Calculated properties

Mg3MoO6 (R3) | BEEF-vdW | calculated density 4.03 g/cm3
In2Se2S (I4_1md) | DFT-r2SCAN | calculated density 4.09 g/cm3 | energy above the lowest-energy combination of other phases 53 meV/atom | E_coh per atom 3.23 eV atom⁻¹
RbAg2VS4 (Ama2) | r2SCAN+rVV10 | calculated density 3.93 g/cm3 | energy above the lowest-energy combination of other phases 10 meV/atom | E_coh per atom 3.84 eV atom⁻¹
CuZnAsSe4 (I-4) | r2SCAN+rVV10 | calculated density 5.45 g/cm3 | energy above the lowest-energy combination of other phases 52 meV/atom | E_coh per atom 3.10 eV atom⁻¹
LiInI (I4/mmm) | DFT-r2SCAN | calculated density 4.63 g/cm3 | energy above the lowest-energy combination of other phases 98 meV/atom | E_coh per atom 2.57 eV atom⁻¹ | Fermi-level density of states 0.14 per eV per atom
LiMgGa2 (I4/mmm) | DFT-r2SCAN | calculated density 4.21 g/cm3 | E_coh per atom 2.47 eV atom⁻¹ | Fermi-level density of states 0.28 per eV per atom
Ba5SrC12O12N12 (R3) | r2SCAN+rVV10 | calculated density 3.74 g/cm3 | energy above the lowest-energy combination of other phases 9 meV/atom | E_coh per atom 6.10 eV atom⁻¹
KGeI3 (Pnma) | r2SCAN+rVV10 | calculated density 4.46 g/cm3 | energy above the lowest-energy combination of other phases -4 meV/atom | E_coh per atom 2.73 eV atom⁻¹